Calculated properties

| crystal | system | theory | remark | Hf 4f7/2 chemical shift referenced to the substrate's own Hf 4f7/2 line [eV] |
|---|---|---|---|---|
| bare monoclinic HfO2(001) | surface Hf atom (bonded to 5 O, and to C of the adsorbate; 0.8 Å below the adsorbate-free surface's top heavy atom) beside intact adsorbed AlMe3, coverage 0.95 per nm² | HSE06 ΔSCF on r²SCAN+rVV10 geometries | its lab check passed, but had no case like this; the surface is metastable, as it has a lower form; at best metastable, as a reacted form is lower; less sure for a transition metal in a compound | 0.12 |